aqueous oxidation of the Si-Si bond of SiH2(OH)-SiH2CH3 (a cluster model of carbon-doped silicon) by HO2⁻, stepwise oxidative pathway, 1 M etchant, 3 added explicit waters / ωB97M-V/SMD//B3LYP-D4 (remark: this method missed its lab check; the change with temperature is unreliable) / Gibbs free energy barrier at 80 °C (largest rise from the reactants or any preceding minimum) 38.1 kJ mol⁻¹ / log10 k (Eyring, per bond, k in s⁻¹, 80 °C, 1 M etchant) 7.2
the aqueous oxidation of the Si-Ge bond of SiH(GeH3)(SiH3)-GeH3 (a cluster model of SiGe) by peracetic acid, 3 further explicit waters, etchant at 1 mol/L, one-step oxidation / ωB97M-V/SMD//B3LYP-D4 (remark: this method missed its lab check; the change with temperature is unreliable; ωB97M-V's barriers for Ge and SiGe are far above those from measured etch rates) / Gibbs free energy barrier at 80 °C (largest rise from the reactants or any preceding minimum) 131.8 kJ mol⁻¹ / log10 k (Eyring, per bond, k in s⁻¹, 80 °C, 1 M etchant) -6.6
the aqueous cleavage of the Si-Si bond of Si(OH)F2-SiH3 (a cluster model of silicon) by water, 3 further explicit waters, in pure water, associative path / ωB97M-V/SMD//B3LYP-D4 (remark: this method missed its lab check; the change with temperature is unreliable) / Gibbs free energy barrier at 80 °C (largest rise from the reactants or any preceding minimum) 102.5 kJ mol⁻¹ / lg(k/s⁻¹) per bond from Eyring theory in pure H2O at 80 °C -2.3 / Gibbs free energy barrier at 160 °C (largest rise from the reactants or any preceding minimum) 116.2 kJ mol⁻¹ / lg(k/s⁻¹) per bond from Eyring theory in pure H2O at 160 °C -1.1
attack of HF(aq) that breaks the Si–N bond of Si(NHSiH3)2(NH2)-NH2 (a cluster representing silicon nitride), 3 extra explicit H2O, [etchant] = 1 M, associative pathway / ωB97M-V/SMD//B3LYP-D4 (remark: this method missed its lab check; the change with temperature is unreliable; ωB97M-V's Si-N barriers are far below those from measured etch rates) / Gibbs free energy barrier at 80 °C (largest rise from the reactants or any preceding minimum) 22.5 kJ mol⁻¹ / log10 k (Eyring, per bond, k in s⁻¹, 80 °C, 1 M etchant) 9.5
neutral Si–N hydrolysis of Si(NH2)2(OH)-NH2 (Si3N4 cluster model) in water, associative mechanism, in pure water, 3 extra water molecules treated explicitly / ωB97M-V/SMD//B3LYP-D4 (remark: this method missed its lab check; the change with temperature is unreliable; ωB97M-V's Si-N barriers are far below those from measured etch rates) / Gibbs free energy barrier at 80 °C (largest rise from the reactants or any preceding minimum) 68.9 kJ mol⁻¹ / lg(k/s⁻¹) per bond from Eyring theory in pure H2O at 80 °C 2.7 / Gibbs free energy barrier at 160 °C (largest rise from the reactants or any preceding minimum) 83.0 kJ mol⁻¹ / lg(k/s⁻¹) per bond from Eyring theory in pure H2O at 160 °C 2.9
aqueous-phase hydrolysis of the Sc-N linkage by H3O⁺ in the Sc(OH)2(H2O)-NHSc(OH)2(H2O) cluster representing ScN, extra explicit H2O: 3, etchant: 1 mol/L, reaction type: hydrolysis / ωB97M-V/SMD//B3LYP-D4 (remark: this method missed its lab check; the change with temperature is unreliable; the metal has fewer neighbors than in many solids, so may react far more easily than its film; the metal may hold too few waters; ωB97M-V's barriers on metals are below measured ones; forms with a further bridge, which can be much lower, were left out) / Gibbs free energy barrier at 80 °C (largest rise from the reactants or any preceding minimum) 61.5 kJ mol⁻¹ / log10 k (Eyring, per bond, k in s⁻¹, 80 °C, 1 M etchant) 3.8 / Gibbs free energy barrier at 160 °C (largest rise from the reactants or any preceding minimum) 64.1 kJ mol⁻¹ / log10 k (Eyring, per bond, k in s⁻¹, 160 °C, 1 M etchant) 5.2
the aqueous cleavage of the Si-O bond of Si(NH2)2(OH)-OSiH3 (a cluster model of silicon oxynitride) by HF with H3O⁺, 3 further explicit waters, etchant at 1 mol/L, its parts already together, associative path / ωB97M-V/SMD//B3LYP-D4 (remark: this method missed its lab check; the change with temperature is unreliable; probably overstates the barrier, as another protonated group would leave first) / Gibbs free energy barrier at 80 °C (largest rise from the reactants or any preceding minimum) 34.9 kJ mol⁻¹ / log₁₀(k_TST/s⁻¹) per bond (80 °C, [preassociated etchant] = 1 M) 7.7
aqueous cleavage of the Si-H bond of Si(SiH3)3-H (a cluster model of silicon) by HF with HCl, 3 more waters included explicitly, 1 mol dm⁻³ etchant with its components already associated, proceeds directly with no adduct / ωB97M-V/SMD//B3LYP-D4 (remark: this method missed its lab check; the change with temperature is unreliable) / Gibbs free energy barrier at 80 °C (largest rise from the reactants or any preceding minimum) 105.9 kJ mol⁻¹ / log₁₀(k_TST/s⁻¹) per bond (80 °C, [preassociated etchant] = 1 M) -2.8
SiH2(SiH2)3 + OH⁻ reaction in water (Si-Si cleavage at SiH2-SiH2, ring cluster model of a-Si), 3 more waters included explicitly, 1 mol dm⁻³ etchant, proceeds directly with no adduct / ωB97M-V/SMD//B3LYP-D4 (remark: this method missed its lab check; the change with temperature is unreliable) / Gibbs free energy barrier at 80 °C (largest rise from the reactants or any preceding minimum) 62.9 kJ mol⁻¹ / log10 k (Eyring, per bond, k in s⁻¹, 80 °C, 1 M etchant) 3.6
aqueous cleavage of the Hf-O bond of Hf(OH)3-OZr(OH)3 (a cluster model of doped or mixed HfO2) by HCl, 3 additional explicit water molecules, 1 M preassociated etchant, incoming ligand binds to the metal first / ωB97M-V/SMD//B3LYP-D4 (remark: this method missed its lab check; the change with temperature is unreliable; the metal has fewer neighbors than in many solids, so may react far more easily than its film; the metal may hold too few waters; ωB97M-V's barriers on metals are below measured ones; forms with a further bridge, which can be much lower, were left out) / Gibbs free energy barrier at 80 °C (largest rise from the reactants or any preceding minimum) 83.4 kJ mol⁻¹ / log₁₀(k_TST/s⁻¹) per bond (80 °C, [preassociated etchant] = 1 M) 0.5
F⁻-induced Si–Si bond scission in the silicon model cluster SiH2(SiH3)–SiH3 in water, 3 extra explicit H2O, [etchant] = 1 M, associative pathway / ωB97M-V/SMD//B3LYP-D4 (remark: this method missed its lab check; the change with temperature is unreliable; rough, as its top isn't a saddle) / Gibbs free energy barrier at 80 °C (largest rise from the reactants or any preceding minimum) 107.6 kJ mol⁻¹ / log10 k (Eyring, per bond, k in s⁻¹, 80 °C, 1 M etchant) -3.0
aqueous-phase Si–C bond cleavage by H2O in Si(CH2SiH3)F2-CH2SiH3 (SiC or SiCO cluster model), adduct-free direct route in pure H₂O, 3 explicit waters in addition to the reactants / ωB97M-V/SMD//B3LYP-D4 (remark: this method missed its lab check; the change with temperature is unreliable) / Gibbs free energy barrier at 80 °C (largest rise from the reactants or any preceding minimum) 180.1 kJ mol⁻¹ / lg(k/s⁻¹) per bond from Eyring theory in pure H2O at 80 °C -13.8 / Gibbs free energy barrier at 160 °C (largest rise from the reactants or any preceding minimum) 194.5 kJ mol⁻¹ / lg(k/s⁻¹) per bond from Eyring theory in pure H2O at 160 °C -10.5
Si–O bond cleavage in Si(OH)2F-OSiH3 (a cluster model of SiO2) by NH3 in aqueous solution, 3 extra explicit H2O, [etchant] = 1 M, associative pathway / ωB97M-V/SMD//B3LYP-D4 (remark: this method missed its lab check; the change with temperature is unreliable) / Gibbs free energy barrier at 80 °C (largest rise from the reactants or any preceding minimum) 106.4 kJ mol⁻¹ / log10 k (Eyring, per bond, k in s⁻¹, 80 °C, 1 M etchant) -2.9
aqueous-phase hydrolysis of the Sc-O linkage by water in the ScF2(H2O)-OSc(OH)2(H2O) cluster representing Sc2O3, hydrolysis in pure water, 3 additional explicit water molecules / ωB97M-V/SMD//B3LYP-D4 (remark: this method missed its lab check; the change with temperature is unreliable; the metal has fewer neighbors than in many solids, so may react far more easily than its film; the metal may hold too few waters; ωB97M-V's barriers on metals are below measured ones; forms with a further bridge, which can be much lower, were left out) / Gibbs free energy barrier at 80 °C (largest rise from the reactants or any preceding minimum) 58.0 kJ mol⁻¹ / lg(k/s⁻¹) per bond from Eyring theory in pure H2O at 80 °C 4.3 / Gibbs free energy barrier at 160 °C (largest rise from the reactants or any preceding minimum) 60.2 kJ mol⁻¹ / lg(k/s⁻¹) per bond from Eyring theory in pure H2O at 160 °C 5.7
the aqueous cleavage of the Si-N bond of Si(NH2)3-NHSiF3 (a cluster model of silicon nitride) by HF, 3 further explicit waters, etchant at 1 mol/L, associative path / ωB97M-V/SMD//B3LYP-D4 (remark: this method missed its lab check; the change with temperature is unreliable; probably overstates the barrier, as another protonated group would leave first; ωB97M-V's Si-N barriers are far below those from measured etch rates) / Gibbs free energy barrier at 80 °C (largest rise from the reactants or any preceding minimum) 88.2 kJ mol⁻¹ / log10 k (Eyring, per bond, k in s⁻¹, 80 °C, 1 M etchant) -0.2
Ga–P bond cleavage in Ga(OH)2(H2O)-PH2 (a cluster model of GaP) by HF in aqueous solution, 2 additional explicit waters, etchant concentration 1 mol/L, via initial coordination of the entering group to the metal / ωB97M-V/SMD//B3LYP-D4 (remark: this method missed its lab check; the change with temperature is unreliable; the metal has fewer neighbors than in many solids, so may react far more easily than its film; the metal may hold too few waters; ωB97M-V's barriers on metals are below measured ones) / Gibbs free energy barrier at 80 °C (largest rise from the reactants or any preceding minimum) 71.1 kJ mol⁻¹ / log10 k (Eyring, per bond, k in s⁻¹, 80 °C, 1 M etchant) 2.4
Si–Cl cleavage step in the wet etching of SiO2 containing residual Cl by aqueous OH⁻ (cluster model Si(OSiH3)3-Cl), 3 more waters included explicitly, 1 mol dm⁻³ etchant, proceeds directly with no adduct / ωB97M-V/SMD//B3LYP-D4 (remark: this method missed its lab check; the change with temperature is unreliable) / Gibbs free energy barrier at 80 °C (largest rise from the reactants or any preceding minimum) 56.8 kJ mol⁻¹ / log10 k (Eyring, per bond, k in s⁻¹, 80 °C, 1 M etchant) 4.5
NH3-promoted aqueous-phase hydrolysis of the Si-O linkage in the Si(OH)2F-OSi(OH)3 cluster representing SiO2, 3 extra explicit H2O, [etchant] = 1 M, associative pathway / ωB97M-V/SMD//B3LYP-D4 (remark: this method missed its lab check; the change with temperature is unreliable) / Gibbs free energy barrier at 80 °C (largest rise from the reactants or any preceding minimum) 52.3 kJ mol⁻¹ / log10 k (Eyring, per bond, k in s⁻¹, 80 °C, 1 M etchant) 5.1
aqueous cleavage of the Ge-O bond of Ge(OH)2F-OSiH3 (a cluster model of SiGe's oxide) by H2O2 (keeping its O-O bond), 3 extra explicit H2O, [etchant] = 1 M, associative pathway / ωB97M-V/SMD//B3LYP-D4 (remark: this method missed its lab check; the change with temperature is unreliable) / Gibbs free energy barrier at 80 °C (largest rise from the reactants or any preceding minimum) 63.1 kJ mol⁻¹ / log10 k (Eyring, per bond, k in s⁻¹, 80 °C, 1 M etchant) 3.5
the aqueous cleavage of the Ti-O bond of Ti(OH)3-OTi(OH)3 (a cluster model of TiO2) by NH2OH (by its O), 3 further explicit waters, etchant at 1 mol/L, direct path with no adduct / ωB97M-V/SMD//B3LYP-D4 (remark: this method missed its lab check; the change with temperature is unreliable; rough, as its top isn't a saddle; a lower path may exist; the metal has fewer neighbors than in many solids, so may react far more easily than its film; the metal may hold too few waters; ωB97M-V's barriers on metals are below measured ones; forms with a further bridge, which can be much lower, were left out) / Gibbs free energy barrier at 80 °C (largest rise from the reactants or any preceding minimum, including off-path minima) 54.1 kJ mol⁻¹ / log10 k (Eyring, per bond, k in s⁻¹, 80 °C, 1 M etchant) 4.9
the aqueous cleavage of the B-O bond of [B(OH)3-OSiH3]⁻ (a cluster model of borosilicate glass) by H3PO4, 3 further explicit waters, etchant at 1 mol/L, dissociative path / ωB97M-V/SMD//B3LYP-D4 (remark: this method missed its lab check; the change with temperature is unreliable) / Gibbs free energy barrier at 80 °C (largest rise from the reactants or any preceding minimum) 36.8 kJ mol⁻¹ / log10 k (Eyring, per bond, k in s⁻¹, 80 °C, 1 M etchant) 7.4 / Gibbs free energy barrier at 160 °C (largest rise from the reactants or any preceding minimum) 38.2 kJ mol⁻¹ / log10 k (Eyring, per bond, k in s⁻¹, 160 °C, 1 M etchant) 8.4
aqueous-phase H2O2 oxidation of the Si(OH)3-SiH3 cluster model of Si at its Si-Si bond, stepwise oxidative pathway, 1 M etchant, 4 added explicit waters / ωB97M-V/SMD//B3LYP-D4 (remark: this method missed its lab check; the change with temperature is unreliable) / Gibbs free energy barrier at 80 °C (largest rise from the reactants or any preceding minimum) 107.4 kJ mol⁻¹ / log10 k (Eyring, per bond, k in s⁻¹, 80 °C, 1 M etchant) -3.0
the aqueous cleavage of the Ga-As bond of Ga(OH)2(H2O)-AsH2 (a cluster model of GaAs) by water, 3 further explicit waters, in pure water, hydrolysis / ωB97M-V/SMD//B3LYP-D4 (remark: this method missed its lab check; the change with temperature is unreliable; rough, as its top isn't a saddle; the metal has fewer neighbors than in many solids, so may react far more easily than its film; the metal may hold too few waters; ωB97M-V's barriers on metals are below measured ones) / Gibbs free energy barrier at 80 °C (largest rise from the reactants or any preceding minimum) 98.0 kJ mol⁻¹ / lg(k/s⁻¹) per bond from Eyring theory in pure H2O at 80 °C -1.6 / Gibbs free energy barrier at 160 °C (largest rise from the reactants or any preceding minimum) 109.8 kJ mol⁻¹ / lg(k/s⁻¹) per bond from Eyring theory in pure H2O at 160 °C -0.3
aqueous cleavage of the Ge-H bond of GeH(GeH3)2-H (a cluster model of germanium) by water (helped by NH3), 3 more waters included explicitly, 1 mol dm⁻³ etchant, proceeds directly with no adduct / ωB97M-V/SMD//B3LYP-D4 (remark: this method missed its lab check; the change with temperature is unreliable; ωB97M-V's barriers for Ge and SiGe are far above those from measured etch rates) / Gibbs free energy barrier at 80 °C (largest rise from the reactants or any preceding minimum) 158.8 kJ mol⁻¹ / log10 k (Eyring, per bond, k in s⁻¹, 80 °C, 1 M etchant) -10.6